DFT results

Zr<sub>3</sub>Ca<sub>2</sub>O<sub>8</sub> (C2/m, #12) was studied in DD-r²SCANH with spin-orbit coupling, where its excess of the least direct gap over the band gap by DD-r2SCANH equals 0.11 eV.
AlInCu<sub>2</sub>Te<sub>4</sub> (I-4, #82) was studied in DD-r²SCANH with spin-orbit coupling, where its excess of the least direct gap over the band gap by DD-r2SCANH equals 0.00 eV.
Within DD-r²SCANH with spin-orbit coupling, CuPt-ordered Ga<sub>0.5</sub>Al<sub>0.5</sub>As is found to have an excess of the least direct gap over the band gap by DD-r2SCANH of 0.00 eV.
Within DD-r²SCANH with spin-orbit coupling, AlGaBaSe<sub>4</sub> (P4/nbm, #125) is found to have an excess of the least direct gap over the band gap by DD-r2SCANH of 0.00 eV.
ErNaF<sub>4</sub> (I4<sub>1</sub>/amd, #141) was studied in DD-r²SCANH (remark: 4f levels left out), where its excess of the least direct gap over the band gap by DD-r2SCANH equals 0.00 eV.
Ga<sub>3</sub>CuP<sub>2</sub>Se<sub>2</sub> (P-4m2, #115) was studied in DD-r²SCANH with spin-orbit coupling, where its excess of the least direct gap over the band gap by DD-r2SCANH equals 0.00 eV.
Within DD-r²SCANH with spin-orbit coupling, CuCd2GaTe4 (I-4) is found to have an excess of the least direct gap over the band gap by DD-r2SCANH of 0.00 eV.
CuLu<sub>2</sub>KS<sub>4</sub> (Cmcm, #63) was studied in DD-r²SCANH with spin-orbit coupling, where its excess of the least direct gap over the band gap by DD-r2SCANH equals 0.15 eV.
Within DD-r²SCANH with spin-orbit coupling, Cd<sub>3</sub>TeSe<sub>2</sub> (Fdd2, #43) is found to have an excess of the least direct gap over the band gap by DD-r2SCANH of 0.00 eV.
Zn<sub>2</sub>TeO<sub>5</sub> (C2/c, #15) was studied in DD-r²SCANH with spin-orbit coupling, where its excess of the least direct gap over the band gap by DD-r2SCANH equals 0.16 eV.
Within DD-r²SCANH, AlSiCN (P3m1, #156) is found to have an excess of the least direct gap over the band gap by DD-r2SCANH of 1.01 eV.
chalcopyrite GaCuTe<sub>2</sub> (I-42d, #122) was studied in DD-r²SCANH with spin-orbit coupling, where its excess of the least direct gap over the band gap by DD-r2SCANH equals 0.00 eV.
Within DD-r²SCANH with spin-orbit coupling, B-Nb<sub>2</sub>O<sub>5</sub> is found to have an excess of the least direct gap over the band gap by DD-r2SCANH of 0.16 eV.
Within DD-r²SCANH with spin-orbit coupling, CdHgMg<sub>2</sub>S<sub>4</sub> (I-42m, #121) is found to have an excess of the least direct gap over the band gap by DD-r2SCANH of 0.00 eV.
CsSb<sub>2</sub>O<sub>8</sub>P (C2/m, #12) was studied in DD-r²SCANH with spin-orbit coupling, where its excess of the least direct gap over the band gap by DD-r2SCANH equals 0.16 eV.
orthorhombic CdCu<sub>2</sub>GeSe<sub>4</sub> was studied in DD-r²SCANH with spin-orbit coupling, where its excess of the least direct gap over the band gap by DD-r2SCANH equals 0.00 eV.